Simulation summary

YScCuIn in F-43m, No. 216 / r2SCAN / L* value 71 / CIELAB a* 6 / CIE 1976 b* coordinate 2 / CIELAB chroma C* 6
HfNb2C3 in P-3m1, No. 164 / r2SCAN / L* value 64 / CIELAB a* 8 / CIE 1976 b* coordinate 0.00 / CIELAB chroma C* 8